At the r2SCAN+rVV10 with HSE06 band edges level, a P4/nmm Ba2OTe(001)/Fd-3m Si(100) junction shows a hole barrier from Ba2OTe into Si of -1.44 eV and an electron barrier from Si into Ba2OTe of -0.14 eV.

At the r2SCAN+rVV10 with dielectric-dependent hybrid r2SCAN band edges level, a P-4m2 HgCdTe2(001) [zincblende (100)]/I-42d AgInTe2(001) junction (remark: not checked against measurements) shows a hole barrier from HgCdTe2 into AgInTe2 of -0.13 eV and an electron barrier from AgInTe2 into HgCdTe2 of -0.56 eV.